Calculated properties

Within PBE, orthorhombic Ba1 O6 Sn1 Sr1 Zr1 [Pmmm] (remark: doubtful: it includes the strain energy of another functional's geometry) is found to have an energy of mixing from Ba2ZrSnO6 and Sr2ZrSnO6 in the P4/mmm structure of 1.200 meV/atom.